## In-Ga-Zn oxide (amorphous, 5:1:6 metal atomic ratio), O atom (bonded to 2 In and 2 Zn; 3.26 Å from the defect) at an O vacancy holding one H (charge -1; as H on metal; the missing O was bonded to 1 In and 2 Zn; nearest metals Zn at 1.9 Å, Zn at 2.0 Å, In at 2.4 Å, In at 2.7 Å and Zn at 2.8 Å)
DFT-r2SCAN results
remark: not checked against measurements; a learned potential made the glass; metals trap two of the electrons, and in HSE06 such forms are almost never as stable as charge +1; without the cell's charged background, about 0.2 eV higher per unit of positive charge; with the core hole its sign may differ
initial-state contribution to the O 1s binding energy shift from the average over O atoms in the defect-free film: 0.31 eV
O 1s binding energy shift in the initial-state approximation, relative to the same atom without the defect: -0.02 eV

## (110) facet of NiF2, reaction Ni(NH3)* + 2 F* → Ni vacancy + NiF2(NH3)(g) at a top Ni atom (originally bonded to 5 F), simulation cell with a 1.20 nm² cross-section parallel to the surface
HSE06-D3(BJ)//r2SCAN+rVV10 results
remark: not checked against measurements
desorption energy (E_des) of the etch product: 5.60 eV

## gaseous SiF2(OH)2, name: difluorodihydroxysilane
binary-encounter-Bethe (BEB) theory on G0W0 levels//ωB97X-D3(BJ) results
remark: not checked against measurements
⟨σ_ion v⟩ for Maxwellian electrons at kT_e = 2 eV: 3.1e-17 m³/s
⟨σ_ion v⟩ for Maxwellian electrons at kT_e = 3 eV: 4.6e-16 m³/s
⟨σ_ion v⟩ for Maxwellian electrons at kT_e = 5 eV: 4.9e-15 m³/s
⟨σ_ion v⟩ for Maxwellian electrons at kT_e = 10 eV: 3.7e-14 m³/s

## the reaction RhCp(CO)2* → RhCp(CO)* + CO* on Rh(211)
r2SCAN+rVV10//rev-vdW-DF2 results
remark: the same calculation in rev-vdW-DF2 missed its lab check; a bond is so stretched that an adsorbate may be little more than its pieces; the path may not begin at the reactant's pose; it probably has a faster way to split; the slab's lower magnetic state isn't used
forward activation barrier from the adsorbed reactant: 0.18 eV

## amorphous gallium zinc oxide with an atomic Ga:Zn ratio of 1:5, O atom (bonded to 1 Ga and 2 Zn; 3.64 Å from the defect) at interstitial H (charge -1; as H on metal; nearest metals Zn at 1.7 Å, Zn at 1.7 Å, Ga at 2.9 Å, Zn at 3.2 Å and Zn at 3.2 Å)
HSE06 on r2SCAN geometries results
remark: such values missed their lab check; a learned potential made the glass; usually not the lowest form at this charge
NQCC C_Q for ¹⁷O: 4.94 MHz

## aluminum and phosphorus co-doped Hf0.5Zr0.5O2, monoclinic P21/c polymorph, 6.25% and 6.25% of cation sites respectively, zero external stress, random alloy modelled by one Hf14Zr14Al2P2O64 SQS
DFT (LDA) results
remark: not checked against measurements; a more distorted form of the stress-free monoclinic phase is lower
ΔE relative to the polar Pca2_1 phase: -50.3 meV per formula unit

## aqueous conversion of [Sn(C2H9N2)(OH)(H2O)3]²⁺ (roughly square pyramidal, singlet, ligand bound by 1 amine N, protonated at amine N) to [Sn(C2H8N2)(H2O)2]²⁺ (seesaw, singlet, ligand bound by 2 amine N), balanced by liquid water; ligand, in any protonation state: ethylenediamine
ωB97M-V/SMD//B3LYP-D4 with no outer waters results
remark: not checked against measurements
ΔG° at 25 °C: -21.9 kJ/mol

## gaseous SiMe3(OCH2CF3), name: trimethyl(2,2,2-trifluoroethoxy)silane
binary-encounter-Bethe (BEB) theory on G0W0 levels//ωB97X-D3(BJ) results
remark: this method missed its lab check
peak value of the total electron ionisation cross-section Q_ion: 21.1 Å²

## the reaction SiH3N(CH3)2* → N(CH3)2* + SiH3* on Si-terminated tetragonal MoSi2(112) precovered with 2.4 (CH3)3CN per nm², 1.65 nm² cell
rev-vdW-DF2 results
remark: DFT didn't follow the whole path
d_TS(N-Si), breaking bond: 1.89 Å
absolute value of the transition-state imaginary frequency, frozen slab: 87 cm⁻¹
transition-state net Bader charge of the adsorbate: -0.25 e
ZPVE correction to the forward barrier height: 0.01 eV

## β-Si3N4(0001) with 6.0 NH2/nm² and 6.0 NH/nm², band of the wag of NH2 bonded to Hf and Si (mixed with the Si-N stretch of NH2 bonded to Hf and Si; the 2nd highest in wavenumber of 3 such; one mode per cell) at the reacting site after the step N-HfCl3* + N2H4 → N-HfCl2(NHNH2)* + HCl (earlier: HfCl4 binds at N-H and loses Cl as HCl), cell covering 1.5 square nanometres
rev-vdW-DF2 results
remark: such values missed their lab check in r2SCAN+rVV10; the product may have lower forms
ω_harm: 818 cm⁻¹

## In-Ga-Zn oxide (amorphous, 1:1:2 metal atomic ratio), In atom (neighbours O at 2.09, 2.12, 2.14, 2.16 and 2.37 Å; nearest metal Ga at 3.08 Å; 4.77 Å from the defect) at an O vacancy with one H 4.7 Å away (charge 0; as H on metal; the missing O was bonded to 1 In and 2 Zn; the metals nearest to the vacant site are In at 1.6 Å, Zn at 2.2 Å, Zn at 2.4 Å, Zn at 3.1 Å and Ga at 3.4 Å)
HSE06 on r2SCAN geometries results
remark: not checked against measurements; a learned potential made the glass; it may ionize in a larger cell; this method's Ga and In couplings were 30 to 70% too small in two measured radicals; the isotropic part lacks core polarization; this form is never the stable one in HSE06
¹¹⁵In Fermi contact hyperfine coupling: 256 MHz
¹¹⁵In hyperfine coupling tensor principal component (smallest in magnitude): 252 MHz
principal value of A(¹¹⁵In) with the second-largest magnitude: 252 MHz
principal ¹¹⁵In hyperfine coupling constant of greatest magnitude: 265 MHz

## HfZrO4 (Pc), Ga–W complex (Ga_Hf–W_Hf), polar orthorhombic phase, Hf and Zr in alternate (001) planes, charge 0, spin 1/2, about C1 symmetry, nucleus: Zr with 7 O at 2.06 to 2.27 Å, 3.39 Å from the atom with the most spin
DFT-HSE06 results
remark: hardly checked against measurements for such a metal; the isotropic part is numerically unsure by about 3 MHz; the isotropic part lacks core polarization
a_iso(⁹¹Zr): -8.75 MHz

## wurtzite GaN, As–Mn complex (As_N–Mn_Ga), charge +1, spin 3/2, about Cs symmetry, nucleus: Ga with 4 N at 1.91 to 1.97 Å, 2.84 Å from the atom with the most spin, mean of 2 alike
r2SCAN on HSE06 geometries results
remark: the isotropic part lacks core polarization; in a test radical the isotropic part was over 25% off the all-electron value
⁶⁹Ga isotropic hyperfine coupling: 14.6 MHz
Ga-69 dipolar hyperfine constant A_dip (A∥ = A_iso + 2A_dip): 1.03 MHz

## In-Ga-Zn oxide (amorphous, 2:1:3 metal atomic ratio), O atom (bonded to 1 In and 3 Zn; 2.24 Å from the defect) at an O vacancy holding one H (charge -1; as H on metal; the missing O was bonded to 3 In and 1 Zn; nearest metals In at 2.0 Å, Zn at 2.4 Å, In at 2.4 Å, In at 2.5 Å and Zn at 2.9 Å)
HSE06 on r2SCAN geometries results
remark: such values missed their lab check; a learned potential made the glass; metals trap two of the electrons, and in HSE06 such forms are almost never as stable as charge +1; includes a lasting rearrangement of the glass
NQCC C_Q for ¹⁷O: 2.98 MHz

## amorphous In-Zn oxide (In:Zn = 1:2), O atom (neighbours Zn at 1.91 Å (which has 3 O), Zn at 1.95 Å (4 O), Zn at 2.00 Å (4 O), Zn at 2.07 Å (5 O); 2.73 Å from the defect) at an O vacancy (charge 0; the missing O was bonded to 1 In and 3 Zn; nearest metals In at 1.9 Å, Zn at 2.0 Å, Zn at 2.5 Å, Zn at 2.6 Å and Zn at 3.3 Å), 1 eV broadening, energy scale calibrated to ZnO's measured peak
LAK with a full core hole on r2SCAN geometries results
remark: not checked against measurements; a learned potential made the glass; the structure isn't a minimum in HSE06; includes a lasting rearrangement of the glass
O K-edge XANES peak height (absolute cross section, peak 1 of 3): 1.02 Mb
X-ray absorption cross-section σ at the 2nd of 3 O K-edge peaks: 0.95 Mb
O K-edge XAS peak height (absolute cross section, 3rd of 3 peaks): 0.53 Mb

## bare (001) surface of monoclinic HfO2, surface O atom (bonded to Hf, and to C of the adsorbate; 0.2 Å above the adsorbate-free surface's top heavy atom) beside intact adsorbed hexafluoroacetylacetone (enol), adsorption density 0.95 nm⁻²
PBEsol ΔSCF on r2SCAN+rVV10 geometries results
remark: its lab check passed, but had no case like this; the surface is metastable, as it has a lower form; at best metastable, as a reacted form is lower; a bond of the surface opens
BE(O 1s) relative to E_vac of the surface prior to adsorption (single-line experimental calibration): 537.09 eV
ΔBE(O 1s) vs. the substrate peak: 0.91 eV